## single-layer H-WTe2 atop a polar single layer of α-In2Se3-structured Ga2S3, 1×1 on 1×1 cells, the polar layer strained to fit, the polar layer's dipole away from H-WTe2, which lies on its sixfold side
HSE06 on r²SCAN+rVV10 geometries results
remark: not checked against measurements
vacuum-aligned VBM at K (upper-side vacuum): -5.011 eV
fraction of the VBM state localized on layer 1 from the bottom: 1 %
fraction of the VBM state localized on layer 2 from the bottom: 99 %
CBM energy at the M point referenced to the top-surface vacuum level: -4.594 eV
fraction of the CBM state localized on layer 1 from the bottom: 97 %
fraction of the CBM state localized on layer 2 from the bottom: 3 %

## hydroxylated α-Al2O3(0001) termination with 15.3 μ-OH/nm², surface O atom (bonded to H and 2 Al, and to Ga of the adsorbate; donating an H bond to O; 0.1 Å above the adsorbate-free surface's top heavy atom) beside intact adsorbed Ga(NMe2)3, 0.73 nm⁻² coverage
PBEsol ΔSCF on r²SCAN+rVV10 geometries results
remark: its lab check passed, but had no case like this
O 1s binding energy (referenced to the vacuum level of the adsorbate-free surface, calibrated to one measured line): 536.13 eV
O 1s binding energy shift relative to the substrate peak: 1.79 eV